the reaction AlCpI* → Al(Cp)* + I* on Al/Rh-terminated RhAl(110) was studied in harmonic transition-state theory on RPBE//rev-vdW-DF2 (remark: the barrier may be far too high, as the path may not begin at the reactant's lowest pose), where its log10 of the rate constant of the forward reaction in s⁻¹ at 200 °C equals 11.7, its log10 of the rate constant of the forward reaction in s⁻¹ at 300 °C equals 12.1, its log10 of the rate constant of the forward reaction in s⁻¹ at 400 °C equals 12.4 and its log10 of the reverse rate constant in s⁻¹ at 300 °C, per site at unit coverages equals 1.7.
the reaction Ru(MeCp)* + O* → Ru(cyclo[C(CH2)CHCHCHCH])* + OH* on Ru(0001) was studied in harmonic transition-state theory on optB88-vdW//rev-vdW-DF2 (remark: the same calculation in rev-vdW-DF2 missed its lab check on barriers; no saddle was found on the path), where its log10 k$_{fwd}$ (s⁻¹ per site, unit coverages) at 200 °C equals -2.8, its log10 k$_{fwd}$ (s⁻¹ per site, unit coverages) at 300 °C equals 0.0, its log10 k$_{fwd}$ (s⁻¹ per site, unit coverages) at 400 °C equals 2.0 and its log10 of the reverse rate constant in s⁻¹ at 300 °C, per site at unit coverages equals 7.6.
the reaction cyclo[C(CH3)CH2CHCHCHCH]* → PhMe* + H* on Mo(110) was studied in harmonic transition-state theory on r2SCAN+rVV10//rev-vdW-DF2 (remark: the same calculation in rev-vdW-DF2 missed its lab check on barriers), where its log10 of the rate constant of the forward reaction in s⁻¹ at 200 °C equals 13.0, its log10 of the rate constant of the forward reaction in s⁻¹ at 300 °C equals 13.1, its log10 of the rate constant of the forward reaction in s⁻¹ at 400 °C equals 13.1 and its log10 of the reverse rate constant in s⁻¹ at 300 °C, per site at unit coverages equals 3.9.
the elementary step CHC(C)OH* + * → CHC(C)O* + H* on Rh(211) was studied in harmonic transition-state theory on r2SCAN+rVV10//rev-vdW-DF2 (remark: the same calculation in rev-vdW-DF2 missed its lab check on barriers; the slab's lower magnetic state isn't used), where its log10 of the rate constant of the forward reaction in s⁻¹ at 200 °C equals 5.5, its log10 of the rate constant of the forward reaction in s⁻¹ at 300 °C equals 6.8, its log10 of the rate constant of the forward reaction in s⁻¹ at 400 °C equals 7.7 and its log10 of the reverse rate constant in s⁻¹ at 300 °C, per site at unit coverages equals 6.3.
Within harmonic transition-state theory on RPBE//rev-vdW-DF2, H atom transfer from adsorbed SiHF to the Si-terminated TaSi$_2$(10-12) surface, leaving SiF* (remark: the surface itself rearranges) is found to have a log10 of the rate constant of the forward reaction in s⁻¹ at 200 °C of 12.8, a log10 of the rate constant of the forward reaction in s⁻¹ at 300 °C of 12.9 and a log10 of the rate constant of the forward reaction in s⁻¹ at 400 °C of 12.9.
Within harmonic transition-state theory on r2SCAN+rVV10//rev-vdW-DF2, the decomposition of the BI adsorbate to B and I adatoms on copper (111) (remark: the same calculation in rev-vdW-DF2 missed its lab check on barriers) is found to have a log10 of the rate constant of the forward reaction in s⁻¹ at 200 °C of 6.9, a log10 of the rate constant of the forward reaction in s⁻¹ at 300 °C of 7.8, a log10 of the rate constant of the forward reaction in s⁻¹ at 400 °C of 8.5 and a log10 of the reverse rate constant in s⁻¹ at 300 °C, per site at unit coverages of 8.1.
the elementary step BHOC(CF$_3$)(CHC(CF$_3$)(O))* → BH* + hfac* over Ir(211) (hfac: hexafluoroacetylacetonate) was studied in harmonic transition-state theory on RPBE//rev-vdW-DF2, where its log10 of the rate constant of the forward reaction in s⁻¹ at 200 °C equals 5.2, its log10 of the rate constant of the forward reaction in s⁻¹ at 300 °C equals 6.6, its log10 of the rate constant of the forward reaction in s⁻¹ at 400 °C equals 7.6 and its log10 of the reverse rate constant in s⁻¹ at 300 °C, per site at unit coverages equals 0.1.
the reaction CH3CH2CH2CH2* → CH3CH2CH2CH* + H* on Si-terminated C54-TiSi2(111) was studied in harmonic transition-state theory on RPBE//rev-vdW-DF2, where its log10 of the rate constant of the forward reaction in s⁻¹ at 200 °C equals 4.5, its log10 of the rate constant of the forward reaction in s⁻¹ at 300 °C equals 6.0, its log10 of the rate constant of the forward reaction in s⁻¹ at 400 °C equals 7.0 and its log10 of the reverse rate constant in s⁻¹ at 300 °C, per site at unit coverages equals 11.4.
Within harmonic transition-state theory on rev-vdW-DF2, the reaction CH2CH* → C2H2* + H* on Al-terminated θ-CuAl2(001) (remark: this method missed its lab check on barriers) is found to have a log10 of the rate constant of the forward reaction in s⁻¹ at 200 °C of 1.7, a log10 of the rate constant of the forward reaction in s⁻¹ at 300 °C of 3.7, a log10 of the rate constant of the forward reaction in s⁻¹ at 400 °C of 5.2 and a log10 of the reverse rate constant in s⁻¹ at 300 °C, per site at unit coverages of 9.5.
Within harmonic transition-state theory on optB88-vdW//rev-vdW-DF2, the elementary step Ti(CH$_3$)Cl* → TiCl* + CH$_3$* on Al-terminated γ-phase TiAl(110) (remark: the same calculation in rev-vdW-DF2 missed its lab check on barriers) is found to have a log10 of the rate constant of the forward reaction in s⁻¹ at 200 °C of 2.5, a log10 of the rate constant of the forward reaction in s⁻¹ at 300 °C of 4.5, a log10 of the rate constant of the forward reaction in s⁻¹ at 400 °C of 5.9 and a log10 of the reverse rate constant in s⁻¹ at 300 °C, per site at unit coverages of 8.9.
Within harmonic transition-state theory on r2SCAN+rVV10//rev-vdW-DF2, the step in which adsorbed Al(CH$_3$)$_3$ and adsorbed TiBr$_4$ react to give adsorbed Al(CH$_3$)$_3$Br and adsorbed TiBr$_3$ on Al-terminated Al$_3$Ti(110) (remark: the same calculation in rev-vdW-DF2 missed its lab check on barriers; may include the slab's own magnetism; the program warned about an electronic state) is found to have a log10 k$_{fwd}$ (s⁻¹ per site, unit coverages) at 200 °C of -0.4, a log10 k$_{fwd}$ (s⁻¹ per site, unit coverages) at 300 °C of 2.0, a log10 k$_{fwd}$ (s⁻¹ per site, unit coverages) at 400 °C of 3.7 and a log10 of the reverse rate constant in s⁻¹ at 300 °C, per site at unit coverages of 5.4.
the reaction Al(C2H5)2(acac)* → Al(C2H5)2* + acac* on Al-terminated RuAl(100) (acac: acetylacetonate) was studied in harmonic transition-state theory on rev-vdW-DF2 (remark: this method missed its lab check on barriers; only an estimate, as no saddle converged), where its log10 of the rate constant of the forward reaction in s⁻¹ at 200 °C equals -5.6, its log10 of the rate constant of the forward reaction in s⁻¹ at 300 °C equals -2.2, its log10 of the rate constant of the forward reaction in s⁻¹ at 400 °C equals 0.3, its log10 of the reverse rate constant in s⁻¹ at 300 °C, per site at unit coverages equals 10.4 and its log10 γ at 300 °C, γ = reaction probability per gas-surface collision equals -0.1.
CH$_3$C(a) → CH$_3$(a) + C(a) on a tetragonal MoSi$_2$(112) slab terminated by Si was studied in harmonic transition-state theory on r2SCAN+rVV10//rev-vdW-DF2 (remark: the same calculation in rev-vdW-DF2 missed its lab check on barriers), where its log10 of the rate constant of the forward reaction in s⁻¹ at 200 °C equals -12.9, its log10 of the rate constant of the forward reaction in s⁻¹ at 300 °C equals -8.3 and its log10 of the rate constant of the forward reaction in s⁻¹ at 400 °C equals -5.0.
the elementary step CH$_3$C(CH$_3$)N* + * → CH$_3$C(CH$_2$)N* + H* on W(110) was studied in harmonic transition-state theory on RPBE//rev-vdW-DF2, where its log10 of the rate constant of the forward reaction in s⁻¹ at 200 °C equals 7.3, its log10 of the rate constant of the forward reaction in s⁻¹ at 300 °C equals 8.3, its log10 of the rate constant of the forward reaction in s⁻¹ at 400 °C equals 9.0 and its log10 of the reverse rate constant in s⁻¹ at 300 °C, per site at unit coverages equals 2.6.
the reaction Al(CH3O)I2* → AlI2* + CH3O* on Al-terminated Al3Ta(110) was studied in harmonic transition-state theory on RPBE//rev-vdW-DF2 (remark: a stray imaginary mode, so a lower structure may lie near), where its log10 of the rate constant of the forward reaction in s⁻¹ at 200 °C equals 3.8, its log10 of the rate constant of the forward reaction in s⁻¹ at 300 °C equals 5.5, its log10 of the rate constant of the forward reaction in s⁻¹ at 400 °C equals 6.6, its log10 of the reverse rate constant in s⁻¹ at 300 °C, per site at unit coverages equals 10.5 and its log10 γ at 300 °C, γ = reaction probability per gas-surface collision equals 0.0.
the reaction Mo(PF3)5* → Mo(PF3)4* + PF3* on Si-terminated Mo3Si(110) was studied in harmonic transition-state theory on rev-vdW-DF2 (remark: this method missed its lab check on barriers; a ligand is bound by another atom than usual), where its log10 of the rate constant of the forward reaction in s⁻¹ at 200 °C equals 12.2, its log10 of the rate constant of the forward reaction in s⁻¹ at 300 °C equals 12.3 and its log10 of the rate constant of the forward reaction in s⁻¹ at 400 °C equals 12.3.